DFT results

Compound	Method	d(Hf–H) of the new bond in the first product [angstrom]	Mayer bond order of the new Hf-H bond in the first product	Hirshfeld charge of Hf in the first product [e]	new Si–O bond length in the second product [angstrom]	MBO(Si–O) for the new bond in the second product	Hirshfeld charge on Si in the second product [e]
gas-phase ligand-exchange reaction HfH(CH3O)3 + SiH4 → HfH2(CH3O)2 + SiH3OCH3	ωB97X-D3(BJ)	1.87	0.95	0.74	1.65	1.13	0.38